First-principles data

Pb2(BO3)I (P321) by DFT (PBE) → magnetization M 0.0 μB per atom
Sr3Fe2O5I2 (I4/mmm) by HSE06 hybrid DFT → calculated smallest direct gap 3.21 eV